LuSbAs (No. 5)
functional: TPSS
remark: doubtful: it includes the strain energy of another functional's geometry
heat of formation: -0.8 eV atom⁻¹

MgCdZn2O4 (P1)
functional: SevenNet-l3i5 (machine-learned potential)
mean atomic volume: 13 Å³/atom

CoRu$_{3}$Si$_{4}$ (cobalt ruthenium silicide) (No. 6), under uniaxial strain of +0.75% in the [100] direction
functional: DFT (PBE)
mean density of states in a window of roughly ±0.2 eV centred on E$_{F}$: 0.612 states/eV per atom
DOS spin polarization near E$_{F}$: -2.85 %
maximum spin magnetic moment on a single atom: 0.489 μB
strain energy per atom: 0.593 meV atom⁻¹
longitudinal stress in uniaxial tension (+) or compression (−): 2.045 GPa

LaBiAl$_{2}$O$_{6}$ (lanthanum bismuth aluminum oxide) (No. 146)
functional: DFT (PBEsol)
remark: doubtful: it includes the strain energy of another functional's geometry
heat of formation: -2.8 eV atom⁻¹

MoW3S2Se6, sheet, -3% biaxial strain in its plane
functional: PW91
calculated bandgap: 1.5 eV

Tm$_{4}$Mn$_{2}$FeC$_{6}$ (thulium manganese iron carbide) (No. 12)
functional: DFT (PBE)
mean atomic volume: 14 Å³/atom

HfTi3Al2C2 (P3m1)
functional: MACE-MPA-0 (machine-learned potential)
remark: without LO-TO splitting
ω$_{max}$(Γ): 530 cm⁻¹

V$_{2}$Rb$_{2}$O$_{3}$F$_{2}$ (No. 12)
functional: PBE+U
heat of formation: -2.5 eV atom⁻¹

CuCoFeF$_{6}$ (copper cobalt iron fluoride) (No. 150)
functional: r2SCAN meta-GGA
magnetization M: 0.3 μB per atom

Cs2CuAsBr6 (Fm-3m, #225)
functional: DFT (PBE)
remark: doubtful: the gap is so narrow that the bands may be inverted
direction-averaged hole mass m$_{h}$ (harmonic mean): 0.398 mₑ

CoZnO2 (P3m1)
functional: DFT-LDA
remark: not the ground state
magnetization M: 0.7 μB per atom

CuPt-ordered Ga$_{0.5}$Al$_{0.5}$As
functional: MACE-MPA-0 (machine-learned potential)
remark: without LO-TO splitting
ω$_{max}$(Γ): 330 cm⁻¹